Compound	Space group	System	Theory	Result
rhombohedral Pt$_{2}$Bi$_{3}$Sb (platinum bismuth antimonide)	R-3	-	r2SCAN	density of states within about 0.4 eV of the Fermi level 0.277 states/eV per atom
w-boron nitride	P6$_{3}$mc	Ti replacing B (Ti$_{\mathrm{B}}$), 1 in every 24 substituted	PBE	largest spin moment on one atom 0.684 μB